Computed values

Compound & Space group & Theory & Average volume per atom [Å³/atom] \\
\hline
trigonal W₄S₃Se₅ & P3m1 & LDA & 18.6 \\